DFT results

Q: What does DFT-r2SCAN give for monoclinic CoNi3Sn2Y4 (space group Cm) (-1% biaxial strain in the (010) plane)?
A: The average DOS within approximately ±0.2 eV of the Fermi level is 0.660 states/eV per atom, the ΔE vs. the undeformed cell is 1.792 meV atom⁻¹ and the mean in-plane stress (negative in compression) is -1.438 GPa.

Q: What does rev-vdW-DF2 give for rhombohedral GeSbScSe4 (space group R3m) (-0.8% biaxial strain in the (0001) plane)?
A: The average DOS within approximately ±0.2 eV of the Fermi level is 0.076 states/eV per atom, the ΔE vs. the undeformed cell is 1.056 meV atom⁻¹ and the mean in-plane stress (negative in compression) is -0.763 GPa.

Q: What does rSCAN give for rhombohedral CuPd (space group R-3m) (at 6 GPa)?
A: The average DOS within approximately ±0.2 eV of the Fermi level is 0.431 states/eV per atom and the average band velocity magnitude at E_F is 6.749 10⁵ m/s.

Q: What does DFT (LDA) give for trigonal Pt2S2Se4Ta (space group P3m1) (+2% uniaxial strain along [11-20], other dimensions held)?
A: The average DOS within approximately ±0.2 eV of the Fermi level is 0.284 states/eV per atom.

Q: What does DFT-r2SCAN give for ZrNb2WC4 (space group C2/m)?
A: The average DOS within approximately ±0.2 eV of the Fermi level is 0.380 states/eV per atom.

Task: estimate the DFT-HSE06 result for hexagonal CaGeZn (space group P6_3/mmc).
Answer: average DOS within approximately ±0.2 eV of the Fermi level 0.105 states/eV per atom

Task: estimate the PBEsol+U result for Y3O (space group P6322).
Answer: average DOS within approximately ±0.2 eV of the Fermi level 1.256 states/eV per atom

Task: estimate the DFT (LDA) result for cubic LiNiPdSc (space group F-43m) (on the lattice of MgScPdNi).
Answer: average DOS within approximately ±0.2 eV of the Fermi level 0.524 states/eV per atom, average band velocity magnitude at E_F 4.701 10⁵ m/s and largest single-site spin moment (m_max) 0.000 Bohr magnetons